Calculated properties

DFT-r2SCAN gives NaHf2Ta2Al13Si (P4/nmm) a shear modulus of 84 GPa and a Young's modulus of 196 GPa. DFT-r2SCAN gives Mn2CoAl (F-43m) a shear modulus of 93 GPa and a Young's modulus of 215 GPa. r²SCAN+U+rVV10 gives TiO(SO4) (P4/n) a shear modulus of 61 GPa and a Young's modulus of 143 GPa. r²SCAN+rVV10 gives GeSeS (I212121) a shear modulus of 16 GPa and a Young's modulus of 39 GPa. DFT-r2SCAN gives BaCa4O5 (I4/m) a shear modulus of 63 GPa and a Young's modulus of 157 GPa. r²SCAN+U predicts that Fe2Si4O11 (P-1) has a shear modulus of 28 GPa and a Young's modulus of 72 GPa. r²SCAN+rVV10 predicts that Sc9Bi5O5 (C2/m) has a shear modulus of 44 GPa and a Young's modulus of 112 GPa. DFT-r2SCAN gives Gd4Y12O23 (P1) a shear modulus of 61 GPa and a Young's modulus of 161 GPa. DFT-r2SCAN predicts that Sc6Ni2Pd5Al16 (I4/mmm) has a shear modulus of 70 GPa and a Young's modulus of 177 GPa. DFT-r2SCAN predicts that Ru2GaAl (Fm-3m) has a shear modulus of 112 GPa and a Young's modulus of 288 GPa. DFT-r2SCAN predicts that NbPtAl (Imma) has a shear modulus of 124 GPa and a Young's modulus of 310 GPa. DFT-r2SCAN predicts that Hf12TlC8Sb8 (R-3m) has a shear modulus of 35 GPa and a Young's modulus of 87 GPa.